Computed values

r2SCAN meta-GGA run on cubic Al1 Y1 (space group Pm-3m) finished: formation energy from the elements = -0.44 eV atom⁻¹
r2SCAN meta-GGA run on Fe2Co2Al (space group R-3m) finished: net magnetic moment μ = 1.58 Bohr magnetons per atom
HSE06 hybrid DFT run on rhombohedral Hg1 S1 Te1 Zn1 (space group R3m) finished: calculated band gap = 0.60 eV
r2SCAN meta-GGA run on Mn3Co4Ge (space group R-3m) finished: formation energy from the elements = -0.20 eV atom⁻¹
r2SCAN+rVV10 run on MgZnS2 (space group P-4m2) finished: shear modulus G = 26 GPa, modulus of elasticity in tension = 69 GPa
r2SCAN meta-GGA run on rhombohedral Ca3 Mg2 Ni13 (space group R-3m) finished: net magnetic moment μ = 0.26 Bohr magnetons per atom
r2SCAN+rVV10 run on tetragonal Ba1 Be2 N2 (space group I4/mcm) finished: atomic volume = 13.3 Å3/atom
r2SCAN+rVV10 run on monoclinic As2 Cd2 Cl1 Sb1 (space group C2/c) finished: atomic volume = 27.4 Å3/atom